Calculated properties

wurtzite aluminium nitride [No. 186], B–Y defect pair (B_Al–Y_Al), charge 0, Cs symmetry, local vibrational mode: the 2nd highest of 3 by PBEsol at r2SCAN's lattice (remark: may lie within the host's longitudinal optical band) → harmonic frequency 935 cm^-1